Computed values

| Crystal | Space group | Theory | Compression modulus [GPa] |
|---|---|---|---|
| NaCl-type protactinium nitride | - | r2SCAN meta-GGA | 234 |
| Si2BP | I2_12_12_1 | r2SCAN meta-GGA | 123 |
| calcium ferrite-type CaAl2O4 | - | r2SCAN meta-GGA | 205 |
| Ti6O | P-31m | r2SCAN meta-GGA | 142 |